Computed values

* KScSeTe [R3m, #160]: r²SCAN total (electronic + ionic) dielectric constant 14.2
* CdTiSeO6 [P312, #149]: LDA formation energy per atom -1.73 eV per atom
* LiO2Cl [Cmcm, #63]: PBEsol average electron effective mass 1.54 m_0
* ordered Zr0.5Ti0.5Zn2 [F-43m, #216], +1.5% biaxial strain in the (001) plane: r²SCAN lowest optical phonon frequency at Γ (imaginary shown as negative) 105.0 1/cm
* VSi2 [Fddd, #70], -0.5% biaxial strain in the (100) plane: LDA DOS near E_F (about ±0.2 eV) 0.491 states/eV per atom
* Ag2CuAl [Pmmm, #47]: MACE-MPA-0 (machine-learned potential) volume 15.6 Å^3/atom
* Hf2S [P63/mmc]: LDA volume 18.4 Å^3/atom
* InSbSe2 [P4/mmm, #123]: MACE-MPA-0 (machine-learned potential) elastic stiffness constant C44 5.59 GPa, VRH Poisson's ratio 0.353, longitudinal wave speed c_L in a polycrystal 3.080 km/s, polycrystalline transverse sound velocity 1.467 km/s, θ_D from elastic constants 165.1 K
* Sr2CAs2ClBr [Cm, #8], -1.5% uniaxial strain along [010]: SevenNet-0+D3(BJ) (machine-learned potential) (remark: doubtful: it relaxed to a cell whose proportions differ from the given one's by over 8%) volume 26.7 Å^3/atom
* tau-MnAl [P4/mmm], +1% uniaxial strain along [100]: HSE06 (remark: doubtful) volume 15.3 Å^3/atom
* BaLaAuTe3 [Cmcm, #63]: HSE06 volume 34.1 Å^3/atom
* AgCuZnSiTe4 [I-4, #82]: r²SCAN average electron effective mass 0.08 m_0